At the RPBE//r2SCAN+rVV10 level, the reaction Hf* + 4 F* + 3 SiH4(g) → HfH3F(g) + 3 SiH3F(g) at the added Hf atom (originally bonded to 6 F) on HfF₄(100) with an extra HfF₄ formula unit (1.52 nm² cell) (remark: r2SCAN+rVV10 missed its lab check on which materials etch) shows an energy change of the overall reaction per etched atom of 3.44 eV. According to HSE06-D3(BJ) on r2SCAN+rVV10 geometries, a bilayer of GaSe-type In2SSe (S-In-In-Se from the bottom) on GaSe-type In2SSe (Se-In-In-S from the bottom) midway between AbbA BccB and AbbA CaaC stacking (sites lettered from the bottom, anions in capitals) (remark: not checked against measurements; sensitive to the layer spacing, which this method didn't relax) has a total energy minus that of the AbbA BccB stacking sequence of 31.69 meV per unit cell. According to HSE06 hybrid DFT, In_i at the a-SiO₂/a-InGaZnO₄ interface (model no. 2) (3.7 Å into the amorphous SiO2 from interface 2, bonded to 4 O at charge +3, bonded to 1 O at charge +1) (remark: one site in one model) has a total spin magnetisation in charge state +2 of 1 Bohr magnetons, an In–O bond length, the shortest bond of the In atom, in charge state +2 of 2.151 Å, an intrinsic atomic orbital charge, In atom, q = +2 of 0.96 e and a largest atomic Hirshfeld spin population, on In, charge state +2 of 0.64 Bohr magnetons. At the RPBE ΔSCF on r2SCAN+rVV10 geometries level, a surface Al atom (bonded to 6 Ni and 4 Al, and to O of the adsorbate; 0.1 Å above the adsorbate-free surface's top heavy atom) beside intact adsorbed phenol on clean NiAl(110) (coverage 1.08 per nm²) (remark: its lab check passed, but had no case like this) shows an Al 2p3/2 binding energy shift relative to the substrate peak of 0.30 eV. According to ωB97M-V/SMD//B3LYP-D4 with no outer waters and a literature proton hydration energy, the aqueous equilibrium [B(H2PO4)(OH)2] ⇌ [B(HPO4)(OH)2]⁻ + H⁺ (ligand, in any protonation state: phosphate) (remark: this method missed its lab check; the method's mean absolute error on like measurements is 4.1 log units) has a negative base-10 logarithm of the acid dissociation constant at 25 °C of -2.2 and a standard-state reaction Gibbs free energy (25 °C) of -12.5 kJ mol⁻¹. At the DFT-LDA level, Ruddlesden-Popper Sr4Ti3O10 with 2 Pb for Sr in 2 formula units (lowest arrangement found, stress-free, space group P-1, the ideal Ruddlesden-Popper cell's axes a ≤ b) (remark: the same calculation in r2SCAN+rVV10 missed its lab check; functionals disagree on whether it's polar) shows a polar soft-mode frequency ω_SM along a of 99 1/cm, an ω_soft (E ∥ b) of 67 1/cm, a soft phonon frequency for polarization along c of 72 1/cm, a soft-mode fraction of the ionic dielectric constant along a of 0.70, a ratio of the soft-mode dielectric strength to the ionic permittivity along b of 0.12 and a fractional soft-mode contribution to ε_ion along c of 0.19. At the r2SCAN meta-GGA level, a pair made of a Si-on-Ga substitution and a Ga vacancy in InGaZnO₄ (IGZO) (P2/m) (with its cations ordered, net spin 1 μB at charge +1 and 0 μB at charge 0) (remark: one charge is never the lowest (negative U); the spin is unsure; this method missed its lab check) shows a trap level E_t − E_v (+/0) of 0.59 eV and a trap depth E_c − E_t (+/0) of 1.20 eV. At the r2SCAN+rVV10 level, a gain peak (mostly the symmetric C-H stretch of CH3 bonded to N) in the infrared difference spectrum (after less before, reacting groups only, field normal to the surface, 20 cm-1 line width) of the step NMe2* → MeN=CH2* + H* (earlier: NMe2 is adsorbed alone) on adsorbate-free Mo(110) (1.1 nm² cell) (remark: such values missed their lab check in r2SCAN+rVV10; the product may have lower forms) shows a harmonic frequency ω of 2960 1/cm. According to transition-state theory on rev-vdW-DF2//r2SCAN+rVV10, the reaction Al-O-H* + AlMe3 → Al-O-AlMe2* + CH4 (next cycle's ligand exchange; following O-H* + AlMe3 → O-AlMe2* + CH4 and then O-AlMe2* + H2O → O-AlMe(OH)* + CH4 and then O-AlMe(OH)* + H2O → O-Al(OH)2* + CH4; the grafted Al is bonded to one O and one OH of the surface) on α-cristobalite SiO₂(101) with a single-silanol density of 4.9 nm⁻² (1.63 nm² cell) (remark: r2SCAN+rVV10 missed its lab check on barriers; a barrierless path may exist; the reference surface relaxed to a lower form; the starting fragment isn't quite the equation's) has a lg(k/s⁻¹) for passage over the barrier from the adsorbed state at 100 °C of 10.2, a lg(k/s⁻¹) for passage over the barrier from the adsorbed state at 200 °C of 10.9, a lg(k/s⁻¹) for passage over the barrier from the adsorbed state at 300 °C of 11.3 and a lg(k/s⁻¹) for passage over the barrier from the adsorbed state at 400 °C of 11.7. At the RPBE//rev-vdW-DF2 level, a HCl adsorbate on Si-terminated NbSi₂(10-12) bearing 13.7 F atoms nm⁻² (1.53 nm² cell) (remark: the same calculation in rev-vdW-DF2 missed its lab check on clean surfaces; the surface itself rearranges; may include a further rebuilding of the surface) shows an adsorption energy E_ads (negative = bound) of 0.05 eV and a change in adsorption energy relative to the clean surface (positive = weaker binding) of 0.03 eV. According to ωB97M-V/SMD//B3LYP-D4, the first transition state in the aqueous cleavage of the Ge-Ge bond of Ge(GeH3)(OH)2-GeH3 (a cluster model of germanium) by F⁻ (no further explicit waters, etchant at 1 mol/L, associative path; at this point: Ge-F forms) has a WBI of the Ge–Ge bond to the leaving group of 0.92, an intrinsic atomic orbital (IAO) charge on the Ge center of 0.95 e, an IAO atomic charge on the departing Ge atom of 0.23 e and a Wiberg bond index (WBI) for the incipient Ge–F bond of 0.08. At the PBEsol on HSE06 geometries level, Ga on Al's site next to Si on Al's site in alpha-Al2O3 (R-3c) (charge 0, spin 1/2, about C3 symmetry, nucleus: Al with 6 O at 1.83 to 2.00 Å, 3.77 Å from the atom with the most spin, mean of 3 alike) (remark: this charge is never the stable one; the sign means little, as η is near 1) shows a quadrupole coupling constant C_Q(²⁷Al) of -3.10 MHz. According to r2SCAN meta-GGA, a Zn atom (bonded to 4 O at 1.94 to 2.03 Å) in amorphous ternary oxide containing gallium and zinc in a mole ratio of 1 to 1 (defect-free, quenched sample 5) (remark: such values missed their lab check; a learned potential made the glass; the sign means little, as η is near 1) has a C_Q (e²qQ/h) of ⁶⁷Zn of -16.7 MHz and an EFG asymmetry parameter η of 0.99. According to r2SCAN meta-GGA, Be on In's site next to Si on In's site in zinc-blende InP (F-43m) (charge 0, Cs symmetry, local vibrational mode: the 11th highest of 12 found about its light atoms, in a phonon gap) (remark: its lab check passed, but had no case like this; further local modes may be missing; the cell may be too small) has a harmonic frequency ω of 206 1/cm and a harmonic frequency with the defect's ²⁸Si replaced by ³⁰Si of 204 1/cm. According to transition-state theory with Eckart tunneling on r2SCAN-D4//ωB97X-D3(BJ), the ligand redistribution SiHCl₃(g) + SiF₄(g) → SiHCl₂F(g) + SiClF₃(g) (remark: not checked against measurements) has a log10 of the bimolecular rate constant in cm³/(molecule·s) at 100 °C (high-pressure limit) of -36.5, a log10 of the bimolecular rate constant in cm³/(molecule·s) at 200 °C (high-pressure limit) of -31.8, a log10 of the bimolecular rate constant in cm³/(molecule·s) at 300 °C (high-pressure limit) of -28.7 and a log10 of the bimolecular rate constant in cm³/(molecule·s) at 400 °C (high-pressure limit) of -26.5. At the TASK on r2SCAN+rVV10 geometries level, 2H-WS₂:Se (P63/mmc, [Se] = 3.7×10²⁰ cm⁻³, 1% of S sites) (bulk layered crystal, periodic array of neutral dopants, at the undoped r2SCAN+rVV10 lattice, no spin-orbit coupling) (remark: not checked against measurements) shows a K→H conduction valley energy at fraction 0.25 relative to the conduction band edge (undoped host) of 0.022 eV and a change on doping of the conduction-band valley energy at 0.25 from K to H relative to E_C of 0.010 eV. At the r2SCAN meta-GGA level, Ti_Ni at the CSL interface between NiAl(110) and wurtzite AlN(000-1) with N termination of the AlN (substituting on the most compressed Ni site, one solute atom per 0.93 nm², matched at 8:11 surface cells, rotated by 12.4°, AlN strained by 3.7% and -2.7%) (remark: not checked against measurements; an idealized interface, with no sites tried inside the AlN) shows a segregation energy E_seg (zero: solute substituting in bulk NiAl, negative: bound) of -1.23 eV. According to HSE06 on r2SCAN+rVV10 geometries, a bilayer of SnSSe (Se-Sn-S from the bottom) on ZrS2 in AbC BaC stacking (sites lettered from the bottom, anions in capitals, strained to a common lattice) (remark: not checked against measurements) has a theoretical bandgap energy of 1.4 eV. According to B3LYP-D4/C-PCM with no outer waters, [Ca(C₃H₂O₄)(OH)(H₂O)₅]⁻(aq) (capped trigonal prismatic, singlet, ligand bound by 1 carboxyl O; ligand, in any protonation state: malonate) has a Ca–O(carboxyl) distance of 2.355 Å, a Ca–O distance to the hydroxido ligand of 2.401 Å, a shortest Ca–OH2 bond length of 2.429 Å and a longest Ca–OH2 bond length of 2.515 Å. At the r2SCAN+rVV10 with PBEsol's Born charges and ε∞ level, the Ruddlesden-Popper phase Ba₄Ti₃O₁₀ ((001) film at -2% biaxial strain, space group Fmm2, the ideal Ruddlesden-Popper cell's axes a ≤ b, single domain at 0 K and fixed strain) (remark: this method missed its lab check; functionals disagree on whether it's polar; the soft mode is very sensitive to the pseudopotentials; the cell is polar, so this may be a frozen ferroelectric's response) shows a minimum principal static relative permittivity of 60.3, a principal static dielectric constant ε_2 (ε_1 ≤ ε_2 ≤ ε_3) of 280 and a largest principal static dielectric constant of 357. At the r2SCAN on HSE06 geometries level, an In-on-Hf substitution in polar orthorhombic hafnium oxide (Pca2₁) (charge 0, spin 1/2, about C1 symmetry, nucleus: O with 1 In at 2.07 Å and 2 Hf at 2.08 to 2.14 Å, 2.91 Å from the atom with the most spin) (remark: a lower, rearranged state exists; the electron may be partly the host's own; in a test radical the isotropic part was over 25% off the all-electron value) shows a ¹⁷O isotropic hyperfine coupling constant of -5.90 MHz and a ¹⁷O anisotropic hfi parameter (A∥ − a)/2 of -6.23 MHz. At the HISS + transition-state theory with a kT/h prefactor level, a threefold-coordinated C atom with one dangling bond and three Si neighbours, near the interface between Al₂O₃ and 4H-SiC(0001) (0.9 Å into the 4H-SiC from interface 2, the C face, (000-1), of 4H-SiC against Al2O3, total charge 0, reaction: C-H → bare C + H in a nearby bond) (remark: one path at one site in one model; may include a change elsewhere in the stack; the same calculation in HSE06 missed its lab check) shows a log10 of the ZPE-corrected forward rate constant in s⁻¹ at 125 °C of -28.2, a log10 of the ZPE-corrected forward rate constant in s⁻¹ at 400 °C of -11.2, a log10 of the reverse-reaction rate per second with zero-point vibrational energy correction, 125 °C of 3.0 and a log10 of the reverse-reaction rate per second with zero-point vibrational energy correction, 400 °C of 7.3. At the r2SCAN+rVV10 level, the reaction H* + H* → H2(g) (recombinative desorption) at two top atoms that face each other across a trough (Ga-H and P-H) on otherwise uncovered GaP(110) (1.25 nm² cell) (remark: not checked against measurements) shows a ΔE_rxn (to separated products) of 0.11 eV. According to r2SCAN ΔSCF, a Ga atom (neighbours O at 1.88, 1.91, 1.96 and 2.21 Å; H at 1.56 Å; nearest metal Ga at 2.79 Å; 1.56 Å from the defect) at interstitial H (charge -1; as H on metal; nearest metals Ga at 1.6 Å, In at 2.1 Å, Ga at 3.0 Å, Ga at 3.1 Å and Ga at 3.4 Å) in amorphous ternary oxide containing indium and gallium in a mole ratio of 2 to 1 (remark: not checked against measurements; a learned potential made the glass; usually not the lowest form at this charge; without the cell's charged background, about 0.2 eV higher per unit of positive charge) has a Ga 2p XPS binding energy shift vs. the mean over Ga atoms in the defect-free film of -0.61 eV.